Computed values

Within DFT (r2SCAN), Y substituting for Mg (6-fold site) in Mg3Nb6O11 [P-3m1] (1 in 6) is found to have a substitutional energy of -0.22 eV.

A Ni dopant on a Si site (Ni_Si) in Lu2Si2O7 [C2/m, #12] (sublattice concentration 1/6) was studied in r2SCAN+rVV10 (remark: doubtful: it includes the strain energy of another functional's geometry), where its substitutional energy equals 8.97 eV.

An Au dopant on an Ag site (Au_Ag) (13-fold site) in AgCu2 [C2/m, #12] (sublattice concentration 1/12) was studied in DFT-PBEsol, where its substitutional energy equals -0.27 eV.

A Nb dopant on a Mo site (Nb_Mo) (8-fold site) in TaMo4 [I4/mmm, #139] (sublattice concentration 1/20) was studied in r2SCAN+rVV10, where its substitutional energy equals -0.30 eV.